HSE06 ΔSCF on r2SCAN geometries run on indium zinc oxide (amorphous, 2 In per 1 Zn), O atom (neighbours Zn at 1.94 Å (which has 4 O), In at 2.09 Å (6 O), In at 2.27 Å (6 O), In at 2.30 Å (6 O)), defect-free quenched configuration #3 (remark: not checked against measurements; a learned potential made the glass) finished: core-level O 1s binding-energy shift (relative to its element's mean in the defect-free film) = -0.12 eV
HSE06 ΔSCF on r2SCAN geometries run on indium zinc oxide (amorphous, 5 In per 1 Zn), O atom (of a hydroxyl; neighbours Zn at 1.97 Å (which has 5 O), In at 2.18 Å (5 O); H at 0.974 Å; 0.97 Å from the defect) at interstitial H (charge -1; as a hydroxyl; nearest metals Zn at 2.5 Å, In at 2.6 Å, In at 2.6 Å, In at 2.7 Å and In at 3.1 Å) (remark: a learned potential made the glass; it may ionize in a larger cell; metals trap two of the electrons, and in HSE06 such forms are almost never as stable as charge +1; includes a lasting rearrangement of the glass; without the cell's charged background, about 0.2 eV higher per unit of positive charge) finished: core-level O 1s binding-energy shift (relative to its element's mean in the defect-free film) = 0.64 eV
r2SCAN ΔSCF on HSE06 geometries run on amorphous HfO2 on amorphous InGa3Zn2O8, O atom (bonded to 1 H at 0.97 Å, 1 Zn at 2.00 Å, 1 In at 2.13 Å and 1 Hf at 2.37 Å; bonded to the added H; 0.1 Å into the amorphous InGa3Zn2O8 from the interface) at a Ga vacancy with added 3 H (charge +3; spin moment 1 μB; 2.4 Å into the amorphous InGa3Zn2O8 from the interface) in a stack (remark: atoms' shifts narrowly missed their lab check; one small model of the interface; the mean of any spin-split line; includes a wider rearrangement of the stack; an unsure alignment; atoms move off their sites) finished: core-level O 1s binding-energy shift (relative to the same atom without the defect) = 2.72 eV
HSE06 ΔSCF on r2SCAN geometries run on ordered Hf0.5Zr0.5O2 in Pc, aluminum dopant on a zirconium site paired with a lanthanum dopant on a hafnium site, polar orthorhombic phase, Hf and Zr in alternate (001) planes, charge -2, atom: O with 1 Al at 1.81 Å, 1 Zr at 2.06 Å and 1 La at 2.41 Å, 1.8 Å from the defect (remark: such values missed their lab check) finished: core-level O 1s binding-energy shift (relative to the same site in the perfect crystal) = -0.70 eV, core-level O 1s binding-energy shift (relative to the mean over O's sites in the perfect crystal) = -0.94 eV
PBEsol ΔSCF on r2SCAN geometries run on m-HfO2(010) between two Mo(110) contacts (5.6 extra O/nm²), O atom (bonded to 1 Hf at 2.10 Å and 3 Mo at 2.11 to 2.29 Å; 2.2 Å from the defect's centre; 1.5 Å into the monoclinic HfO2(010) from the electrode's outer plane) at an O vacancy (1.7 Å into the monoclinic HfO2(010) from the electrode's outer plane) in a stack (remark: atoms' shifts narrowly missed their lab check; one small model of the interface) finished: core-level O 1s binding-energy shift (relative to the same atom without the defect) = 0.18 eV, initial-state part of the O 1s shift (relative to the same atom without the defect) = 0.16 eV, final-state (screening) part of the O 1s shift (relative to the same atom without the defect) = 0.02 eV
r2SCAN ΔSCF run on amorphous SiO2 between Ru(0001) electrodes with 1.1 more O per nm², O atom (bonded to 1 Si at 1.61 Å and 1 Ru at 2.04 Å with an angle of 146°; 2.1 Å from the defect's centre; 2.0 Å into the amorphous SiO2 from the electrode's outer plane) at an O vacancy (3.8 Å into the amorphous SiO2 from the electrode's outer plane) in a stack (remark: atoms' shifts narrowly missed their lab check; one small model of the interface; the shift's zero is unsure by a few tenths of an eV) finished: core-level O 1s binding-energy shift (relative to the mean line 3 to 5.5 Å from the metal in the amorphous SiO2 without the defect) = -2.47 eV
LAK ΔSCF on r2SCAN geometries run on amorphous oxide with a metal composition of In:Ga:Zn = 2:3:1, O atom (neighbours Ga at 1.86 Å (which has 4 O), Ga at 1.87 Å (4 O), In at 2.20 Å (6 O)), defect-free quenched configuration #6 (remark: not checked against measurements; a learned potential made the glass) finished: core-level O 1s binding-energy shift (relative to its element's mean in the defect-free film) = 0.59 eV
LAK ΔSCF on r2SCAN geometries run on amorphous oxide with a metal composition of In:Ga:Zn = 3:2:1, O atom (of a hydroxyl; neighbours In at 2.11 Å (which has 5 O), Ga at 2.15 Å (5 O), In at 2.33 Å (6 O); H at 0.982 Å; 0.98 Å from the defect) at interstitial H (charge -1; as a hydroxyl; nearest metals Ga at 2.4 Å, Ga at 2.5 Å, In at 2.6 Å, In at 2.9 Å and Ga at 3.3 Å) (remark: a learned potential made the glass; metals trap two of the electrons, and in HSE06 such forms are almost never as stable as charge +1; without the cell's charged background, about 0.2 eV higher per unit of positive charge) finished: core-level O 1s binding-energy shift (relative to its element's mean in the defect-free film) = 1.60 eV